Within HSE06, a Si vacancy near the interface of SiO2 on Si0.75Ge0.25(001) strained to Si (2.0 Å into the Si0.75Ge0.25 from interface 2, at a site bonded to 4 Si) (remark: one site in one model; one charge is only metastable; the defect moves or rebonds away from this site; includes a wider rearrangement of the stack; not converged with the cell's size; this method missed its lab check) is found to have a trap energy ET − Ev in Si0.75Ge0.25 band-edge reference, vertical transition -2 → -1 of 0.79 eV, an ionic relaxation energy in charge state -1 after a vertical transition from charge state -2 of 0.35 eV and a 1D configuration coordinate offset ΔQ, charge states -1/-2 of 2.7 amu^½ Å.